{"formula": "amorphous Ta2O5 with 4.7 OH per nm²", "case": "Ta atom (in C12H29N3Ta; bonded to 3 N, and to 2 O of the surface) of the adsorbed product of the step O-H* + Ta(NtBu)(NEt2)3 → O-Ta(NtBu)(NEt2)2* + HNEt2, coverage 0.79 per nm²", "xc": "r2SCAN+rVV10", "remark": "one small patch, and a learned potential made the glass; the surface is metastable, as it has a lower form; the product may have lower forms", "shortest bond length Ta-N [Å]": 1.80, "longest bond length Ta-N [Å]": 2.01, "shortest bond length Ta-O (to the surface) [Å]": 2.14, "longest bond length Ta-O (to the surface) [Å]": 2.16, "height above the adsorbate-free surface's top heavy atom [Å]": -0.2}